First-principles data

When the ordered Ba3Si0.5Ge0.5I2 (010) surface (Fdd2) (7.1 Å thin film) is calculated with PW91, the valence band maximum below the vacuum level is 2.00 eV.
When PbZrLi4O6 (C2) is calculated with MACE-MPA-0 (machine-learned potential), the enthalpy of formation is -2.18 eV per atom.
When a (111) film of Pt3Zn (about 9 Å thick) is calculated with DFT (PBEsol), the vacuum work function is 5.32 eV.
We ran DFT (PBE) on In substituting for Si (site 1 of 2) in LuSi2NbO8 (I-4m2) (1 in 8) and found that its unit-cell edge length a is 6.684 Å, its unit-cell edge length c is 6.124 Å, its average bond length at the dopant site (4 nearest neighbors) is 2.001 Å and its change in average atomic volume is 3.332 %.
We ran DFT (PBE) on the rock-salt TiN (001) surface (Fm-3m) (14.7 Å thin film) (remark: doubtful: it includes the strain energy of another functional's geometry) and found that its surface energy per unit area is 1.17 J/m2.
When Cu3Pt (Pmmm) is calculated with DFT (PBE), the unit-cell edge length a is 2.720 Å, the lattice constant b is 3.585 Å, the unit-cell edge length c is 5.304 Å, the density ρ is 12.38 g cm⁻³, the mean nearest-neighbor separation is 2.575 Å and the shortest interatomic distance is 2.538 Å.
When RuCoNiPdSi8 (R3m) is calculated with PET-OMat-S (machine-learned potential), the G_H is 34.95 GPa, the Young's modulus (Voigt–Reuss–Hill average) is 97.14 GPa and the ω_max(Γ) of the simulation cell is 363.8 cm⁻¹.
When a neutral Si-on-Nb antisite in Be2YNbSi2 (P-3m1) (under +2% of biaxial strain in the (0001) plane (on the ordered crystal's own axes), 24-atom cell, from the pure elements) is calculated with PET-OMat-S (machine-learned potential), the formation enthalpy is 3.45 eV.
When LiAlS2 (P3m1) is calculated with DFT (PBEsol), the unit-cell edge length a is 3.764 Å and the unit-cell edge length c is 6.411 Å.
When Al3CuNi (P3m1) is calculated with DFT-LDA (remark: doubtful: it includes the strain energy of another functional's geometry), the enthalpy of formation is -0.46 eV per atom.
When the ordered AlAs0.2Sb0.8 (11-20) surface (R3m) (6.4 Å thin film) is calculated with PBE+D3(BJ), the valence band maximum below the vacuum level is 4.82 eV.
When Pb substituting for Sb (site 3 of 3) in BiSb3S2Te4 (Cm) (1 in 9) is calculated with PBE+D3(BJ), the unit-cell edge length a is 7.241 Å, the lattice constant b is 4.181 Å, the unit-cell edge length c is 19.49 Å, the average bond length at the dopant site (3 nearest neighbors) is 2.950 Å and the change in average atomic volume is 0.607 %.